Rb4HgBi2 [R-3m] by r2SCAN+rVV10 (remark: without LO-TO splitting) -> top zone-centre optical mode 162 1/cm
Ba2TiO4 [P21/c] by r2SCAN (remark: without LO-TO splitting) -> top zone-centre optical mode 772 1/cm
TbMgNi [Cmcm] by r2SCAN (remark: without LO-TO splitting) -> top zone-centre optical mode 233 1/cm
Bi3GeS6 [Cmc21] by r2SCAN+rVV10 (remark: has imaginary modes; without LO-TO splitting) -> top zone-centre optical mode 365 1/cm
YAlTe2 [Pm] by r2SCAN+rVV10 (remark: without LO-TO splitting) -> top zone-centre optical mode 302 1/cm
BiMnWO6 [Cc] by r2SCAN+U (remark: without LO-TO splitting) -> top zone-centre optical mode 819 1/cm
Bi3IrO7 [Cmcm] by r2SCAN (remark: has imaginary modes; without LO-TO splitting) -> top zone-centre optical mode 677 1/cm
Al2BiAs [I-42d] by r2SCAN+rVV10 (remark: without LO-TO splitting) -> top zone-centre optical mode 360 1/cm
CuAuIn2Te4 [I-4] by r2SCAN+rVV10 (remark: without LO-TO splitting) -> top zone-centre optical mode 176 1/cm
Sm3RuO7 [Amm2] by r2SCAN (remark: without LO-TO splitting) -> top zone-centre optical mode 763 1/cm
ordered HgTe0.8S0.2 [R3m] by r2SCAN+rVV10 (remark: without LO-TO splitting) -> top zone-centre optical mode 243 1/cm
Ag6SiO4(SeO4) [I41/amd] by r2SCAN (remark: without LO-TO splitting) -> top zone-centre optical mode 893 1/cm